HSE06+D3 predicts that dry ice (carbon dioxide) (at 2 GPa) has a computed smallest direct gap of 8.779 eV.
r²SCAN predicts that trigonal Hf2Ta3N4 (space group P-3m1) has a density of 14.77 g/cm³, a mean distance to the nearest neighbour of 2.207 Å, a lattice constant a of 3.121 Å, a lattice constant c of 12.74 Å and a mean distance from the Ta site to its first shell of neighbours of 2.217 Å.